[r2SCAN+D3(BJ)] Hf2Se3Te in P3m1, -0.75% uniaxial strain along [1-100]: mean transverse strain ε_trans = 0.144 %
[SevenNet-0 (machine-learned potential)] Cr7Ir in I4/mmm, no. 139: lowest optical phonon frequency at Γ (imaginary shown as negative) = 80.38 1/cm
[DFT-PBEsol] AlVO4 in F-43m: calculated E_g^dir = 3.564 eV
[DFT-PBEsol] ordered Al0.5Ga0.5N in Pmn21, no. 31: calculated electronic band gap = 2.90 eV
[DFT-r2SCAN] alpha-gallia: crystal density = 6.407 g cm⁻³, nearest-neighbor distance averaged over all atoms = 1.932 angstrom, lattice parameter a = 4.998 angstrom, unit-cell edge length c = 13.47 angstrom, minimum distance from Ga to any other atom = 1.932 angstrom [measured: density 6.44 g/cm³ (corundum, calculated from unit cell), a = 4.979, c = 13.429 Å (α (corundum type), 297 K, X-ray diffraction)]
[HISS] V3B4 in Immm, +2% uniaxial strain along [100]: calculated electronic band gap = 0.00 eV
[DFT-HSE06] KYS2 in R-3m, +2% biaxial strain in the (11-20) plane, other dimensions held: calculated E_g^dir = 4.101 eV, energy difference ΔE with respect to the unstrained lattice = 6.736 meV per atom, avg. in-plane stress (+ = tension) = 1.989 GPa
[DD-PBE0] GaGeO3 in P-31m, no. 162, under uniaxial strain of -2.4% in the [11-20] direction: calculated E_g^dir = 5.117 eV
[DFT (LDA)] SnCdHg3S5 in R3m, no. 160: atomic volume = 25.9 Å³/atom
[DFT-r2SCAN] VCuAl in P4/nmm, no. 129: atomic volume = 13.2 Å³/atom
[optB88-vdW] MoSnSSe3 in P3m1, no. 156 (remark: without LO-TO splitting): top zone-centre optical mode = 369 1/cm
[PET-OMat-S (machine-learned potential)] LiNbTe2 in P63/mmc, no. 194: lowest optical phonon frequency at Γ (imaginary shown as negative) = 33.73 1/cm
[PET-OMAD-S+D3(BJ) (machine-learned potential)] BiAlSb2S6 in R3m, no. 160: atomic volume = 21.2 Å³/atom
[DFT-r2SCAN] stannite Cu2MnSnS4 in I-42m, +1% biaxial strain in the (110) plane: strain perpendicular to the (110) plane = -0.822 %
[DFT-PBEsol] TiV2Ir in F-43m: K_0 = 232 GPa
[DFT-PBEsol] Sn2Ge3Se2S3 in Cm: maximum phonon frequency at Γ (simulation cell) = 231.3 1/cm